| formula | symmetry | system | functional | remark | result |
|---|---|---|---|---|---|
| La₄FeNiO₈ | C2/m, No. 12 | - | GGA-PBEsol | - | density of states within about 0.4 eV of the Fermi level 0.318 states/eV per atom; spin polarisation near the Fermi level -61.32 %; largest spin moment on one atom 3.109 μB |
| W₂B₂C | Imm2, No. 44 | - | vdW-DF2 | doubtful: it includes the strain energy of another functional's geometry | formation energy 0.46 eV per atom |
| LiZrPdAl | F-43m | Ta substituting for Zr, 1 in 8 | PET-OMat-S (machine-learned potential) | - | substitution energy 1.36 eV |
| Cs₄HClBr₂ | P2/m, No. 10 | v_{Br}⁰ (site 2 of 2), 32-atom simulation cell | GGA-PBEsol | - | net spin moment of the cell 1 μB; largest spin moment on one atom 0.018 μB |
| LuScO₃ (100) surface | Pnma, No. 62 | t_film = 11.3 Å | HSE06 | - | surface energy 1.39 J/m² |
| RuSn₂ | I4/mcm, No. 140 | Mn_{Ru}, 1-in-8 replacement | LDA | - | density of states within about 0.4 eV of the Fermi level 0.648 states/eV per atom; spin polarisation near the Fermi level -9.42 %; net spin moment of the cell 3.595 μB; largest spin moment on one atom 3.125 μB |
| VSn2 | I4/mcm | (101) surface, 10.3 Å film | HSEsol | - | calculated band gap 0.00 eV |
| Yb4Rh7Sb6 | Im-3m | Ag substituting for Rh (6-fold site), 1 in 14 | GGA-PBEsol | - | density of states within about 0.4 eV of the Fermi level 4.006 states/eV per atom |
| Sr₂N₂Cl | C2/c, No. 15 | - | PET-OMat-S (machine-learned potential) | without LO-TO splitting | highest zone-center phonon frequency 1229 cm⁻¹ |
| ScCuIn | P6₃/mmc, No. 194 | v_{In}⁰, 36-atom supercell, referenced to the pure elements | HSE06 | doubtful: it includes the strain energy of another functional's geometry | formation energy 2.13 eV |
| Ta₂WTiC₄ | I4̄m2, No. 119 | - | r²SCAN | - | density of states within about 0.2 eV of the Fermi level 0.339 states/eV per atom |
| ZrOsAs | P-62m | (10-10) surface, 22.7 Å film | GAM | - | density of states within about 0.2 eV of the Fermi level 0.552 states/eV per atom |
| Sc₅ZrIn₄ (110) surface | P4/mmm, No. 123 | t_film = 9.3 Å | r²SCAN | - | surface energy 1.11 J/m² |
| PtZn₃ | Pmmn, No. 59 | Co_{Pt}, 1-in-8 replacement | r²SCAN | - | substitution energy 1.82 eV |
| Ti3Ge | Cmcm | (100) surface, 9.0 Å film | GGA-PBEsol | - | density of states within about 0.2 eV of the Fermi level 1.247 states/eV per atom |
| Sr₂NiGe₂ (010) surface | C2/m, No. 12 | t_film = 6.4 Å | r²SCAN | - | surface energy 0.94 J/m² |
| MoIr3Al2 | P4/mmm | - | MACE-MPA-0 (machine-learned potential) | - | volume 14.1 Å³ per atom |
| ordered K₁.₅Na₀.₅PO₃F | P3̄m1, No. 164 | Pᵢ⁰, 42-atom simulation cell | GGA-PBEsol | - | calculated widest gap near the Fermi level 2.128 eV; calculated gap between filled and empty levels 0.619 eV |
| WMo₂O₆ | P4₂/mnm, No. 136 | - | r²SCAN | - | formation energy -2.04 eV per atom |
| Ga₄N₂PAs (010) surface | Cm, No. 8 | t_film = 7.1 Å | HSE06 | - | electron affinity 3.97 eV |
| LaIr₂Ga₂ | I4/mmm, No. 139 | Pb_{Ga}, 1-in-10 replacement | PET-MAD-S 1.6 (machine-learned potential) | - | substitution energy 1.79 eV |
| KAg₂SbSe₄ | I4̄2m, No. 121 | v_{K}⁰, 32-atom simulation cell | HSE06 | doubtful: a missing or small moment may come from starting with too little spin, or none | calculated gap between filled and empty levels 0.000 eV |
| SrB2MnO6 | R-3 | neutral Mn-on-Sr antisite, 40-atom cell | evGW0@r2SCAN | - | calculated widest gap near the Fermi level 4.138 eV; calculated gap between filled and empty levels 4.138 eV |
| Hf2Zr2N3 | Cm | O substituting for N (site 3 of 6), 1 in 18 | r²SCAN | - | substitution energy -1.56 eV |
| Sr3Au2Al7 | C2/m | Hg substituting for Al (7-fold site), 1 in 21 | HSE06 | doubtful: it includes the strain energy of another functional's geometry | substitution energy 0.11 eV |
| Zr₃SiO₈ | I4̄2m, No. 121 | v_{Zr}⁰ (4-fold site), 24-atom simulation cell | LAK | - | net spin moment of the cell 4 μB; largest spin moment on one atom 0.704 μB |
| TiNb2V | F-43m | - | PBEsol+SOC | - | density of states within about 0.2 eV of the Fermi level 1.953 states/eV per atom |
| FeRh2Co | I-4m2 | - | GGA-PBEsol | - | formation energy 0.03 eV per atom |
| Zr₄AuAg (110) surface | P4/mmm, No. 123 | t_film = 9.2 Å | GGA-PBEsol | - | work function 3.83 eV |
| Rb₅CuSb₂ | R3̄m, No. 166 | - | HSE06 | - | formation energy -0.40 eV per atom |
| ZnTiF6 | Fm-3m | neutral F vacancy, 32-atom cell | MVS | - | net spin moment of the cell 1 μB; largest spin moment on one atom 0.429 μB |
| CuAl2-type Ta₂Ni | I4/mcm, No. 140 | - | AM05+SOC | - | density of states within about 0.4 eV of the Fermi level 0.920 states/eV per atom |